DFT-r2SCAN gives Hf3Zn3O in Fd-3m a formation enthalpy of -0.96 eV/atom.
DFT-HSE06 gives triclinic LuBi₁₅Nb₁₆O₆₄ (lutetium bismuth niobium oxide) in P1 a theoretical E_g of 3.84 eV.